First-principles data

crystal  symmetry  case  method  remark  result
Ni9Si2Sb  P4/mmm  Co substituting for Ni (site 2 of 4), 5.56% Co  HISS  -  electronic density of states near the Fermi level (within about 0.4 eV) 0.310 states/eV per atom
Mg4Pd2Sn5  P2/m  neutral Mg interstitial, 33-atom cell, from the pure elements  MS1  doubtful: it includes the strain energy of another functional's geometry  ΔEf 0.78 eV